Calculations on ThGa2(0 0 1) surface (space group P4/nmm) with PBE yield a surface energy per unit area of 1.3 J/m².

With PBE, we obtain for CrB-type NbB(0 1 0) surface (space group Cmcm) a WF of 3.9 eV. When NbB (Cmcm) is measured, the work function is 3.58 eV (extrapolated to 0 K from linear high-temperature dependence).

With r2SCAN, we obtain for NpGe3 (space group P4/mmm) a mass per unit volume of 9.83 g/cm³, an E_compound − E_competing phases of 31 meV atom⁻¹, a cohesive energy (E_coh) of 4.35 eV atom⁻¹ and a total DOS at the Fermi energy of 0.63 per eV per atom.

Calculations on TiOBr2 (space group C2/m) with HSE06+D3 yield a heat of formation of -2.0 eV atom⁻¹.

Calculations on a 1.15-µm-thick AlGaAsP layer doped at 1 × 10¹⁵ cm⁻³ with VASP (PBE) (remark: an upper limit) yield a log₁₀ of the tunnelling current density J_t at the breakdown voltage of -20 A/cm².

With r²SCAN+rVV10, we obtain for TlLaI4 (space group C2/m) a net magnetic moment μ of 0.0 Bohr magnetons per atom.

Calculations on Cs3SrSnCl7 (space group I4mm) with r²SCAN+rVV10 yield an average volume per atom of 36 Å^3/atom.

With r2SCAN, we obtain for Cs3GdO3 (space group P-1) an average volume per atom of 27 Å^3/atom.

Calculations on SrHI (space group P4/nmm) with vdW-DF-cx yield a net magnetic moment μ of 0.0 Bohr magnetons per atom.

With VASP (PBEsol), we obtain for ZnO grown in a hydrogen ambient (10^0 bar, 1300 °C, anion share 1) with Li at a doping level of 10^18 cm⁻³ and given a post-growth anneal at 800 °C (remark: hydrogen from H2 or its compound with the anion, whichever gives it the lower chemical potential) a Fermi level at 300 K of 0.173 eV, an acceptor level E_A of 0.234 eV, a log₁₀ of the concentration of compensating charges in cm⁻³ of 12.3, a log₁₀ of the solute saturation concentration in cm⁻³ of 21.48 and a chemical-potential supersaturation of -1.62 eV.

Calculations on Hg2CdZnS4 (space group P-4m2) with HSE06 yield a calculated E_g of 1.0 eV.

With r²SCAN+rVV10, we obtain for Ba3InN (space group Pm-3m) (no spin) a heat of formation of -0.5 eV atom⁻¹.